Simulation summary

formula	space group	system	measured	theory	remark	result
tetragonal strontium magnesium tungstate	-	-	optical gap 3.6 eV (onset of absorption, approximate)	revPBE+SOC	-	calculated lowest direct band-gap energy E_dir 3.028 eV
NiCoSi4	P4/mmm	-3% biaxial strain in the (001) plane	-	SevenNet-0 (machine-learned potential)	-	lowest optical phonon frequency at Γ (imaginary shown as negative) 113.0 1/cm
CdHgSSe	R3m	-3% biaxial strain in the (0001) plane, other dimensions held	-	PET-MAD-S 1.6 (machine-learned potential)	without LO-TO splitting	highest-frequency Γ mode without LO–TO splitting 276 1/cm
La2ScAl3O9	Cmmm	-	-	LAK	-	me* 0.98 m₀